Computed values

When NiCoRu2 (P-6m2, hexagonal) is calculated with PBEsol, the lattice constant a is 2.613 Å, the lattice constant c is 8.091 Å, the density is 11.10 g/cm³, the mean distance to the nearest neighbour is 2.511 Å and the shortest distance between two atoms is 2.499 Å.
When Lu incorporated on the Zr sublattice in Nb2ZrMgO8 (P2, monoclinic) (substitution level 1/4) is calculated with r2SCAN, the net spin moment of the cell is 1 μB and the largest spin moment on one atom is 0.088 μB.
We ran LDA on Zn3Mg2SSe4(11-20) (R3m, rhombohedral) (slab thickness = 8.0 Å) and found that its calculated smallest direct gap is 2.407 eV.
We ran r2SCAN on Sc incorporated on the Ta sublattice in 2H-TaSe2 (P63/mmc, hexagonal) (substitution level 1/8) (remark: doubtful: the cells may differ in a second way, such as a distortion that only some of them made, so their differences needn't come from the stated change) and found that its density of states within about 0.4 eV of the Fermi level is 0.438 states/eV per atom.
When Pd3Se4(110) (C2/m, monoclinic) (slab thickness = 10.9 Å) is calculated with PBEsol, the density of states within about 0.2 eV of the Fermi level is 0.472 states/eV per atom.
When CrRb3H6(110) (Fm-3m, cubic) (slab thickness = 12.3 Å) is calculated with HLE17, the largest spin moment on one atom is 3.261 μB.
We ran HSE06 on the (110) surface of Au2Ag7Ga2 (C2/m) (13.9 Å film) and found that its calculated band gap is 0.00 eV.
When a two-dimensional structure of SnWS4 (C2/m, monoclinic) (1L) is calculated with rev-vdW-DF2, the calculated band gap is 0.00 eV.